{"formula": "rhombohedral BiAlO3", "sg": "R3c", "case": "+0.8% biaxial strain in the (11-20) plane", "xc": "HSE06", "calculated bandgap energy [eV]": 4.2}